First-principles data

## Co2ZrWO8 [Amm2]
r2SCAN results
remark: not the ground state; doubtful: it includes the strain energy of another functional's geometry
formation energy per atom: -1.96 eV per atom

## TiAlN [I-4m2]
PBE results
formation energy per atom: -0.76 eV per atom

## CuPtSb [F-43m]
SevenNet-l3i5 (machine-learned potential) results
formation energy per atom: -0.28 eV per atom

## HfTiPtSe6 [P3m1]
PBE+D3(BJ) results
formation energy per atom: -0.92 eV per atom

## NbMoN2 [P-3m1]
PET-MAD-S 1.6 (machine-learned potential) results
formation energy per atom: -0.78 eV per atom

## IrAg [R-3m]
MACE-MPA-0 (machine-learned potential) results
formation energy per atom: 0.36 eV per atom

## Hf3NbO8 [P-4m2]
SevenNet-0 (machine-learned potential) results
formation energy per atom: -3.22 eV per atom

## Ge3SiO8 [Imm2]
PBE results
formation energy per atom: -1.85 eV per atom